Simulation summary

When a surface O atom (bonded to 2 H and Hf; donating an H bond to O; 1.2 Å below the adsorbate-free surface's top heavy atom) beside reacted GeCl4 (split into Cl3Ge (on O) and Cl (on Hf)) on amorphous HfO<sub>2</sub> surface with OH at an areal density of 6.7 nm⁻² (adsorbate coverage of 0.84 per nm²) is calculated with r2SCAN ΔSCF on r2SCAN+rVV10 geometries (remark: its lab check passed, but had no case like this; one small patch, and a learned potential made the glass; other products may be lower), the O 1s BE (vs. E<sub>vac</sub> of the adsorbate-free surface, one-point calibration to experiment) is 538.10 eV, the oxygen 1s core-electron binding energy shift (ΔCEBE) from the same level in the substrate is 3.75 eV, the O 1s BE shift from the substrate line (initial-state part only) is 2.09 eV and the screening component of the substrate-referenced oxygen 1s binding-energy shift is 1.66 eV.